## (001) face of silicon (2×1 structure, rest of the surface covered with H), band of the O-H stretch of OH bonded to Si (one mode per cell) at the reacting site after the step H2O(g) → OH* + H* (at the two atoms of one dimer (bare Si and bare Ge)), 2.4 nm² cell
DFT (PBEsol) results
remark: the product may have lower forms
average length of the stretching bonds: 0.972 Å

## InAs(110), clean surface, band of the In-Cl stretch of Cl bonded to In (one mode per cell) at the reacting site after the step HfCl4 → HfCl3* + Cl*, 1.6 nm² cell
DFT (PBEsol) results
remark: the product may have lower forms
average length of the stretching bonds: 2.387 Å